monoclinic Pd5Te2 (C2/m, no. 12) by r2SCAN -> formation energy -0.27 eV per atom